{"compound": "TiN", "space_group": "#225", "system": "vacancy-assisted Rh migration, on the N sublattice, in a pair with one N vacancy", "method": "PBEsol on r2SCAN geometries", "remark": "not checked against measurements", "vacancy–solute binding energy, positive for attraction [eV]": 0.05}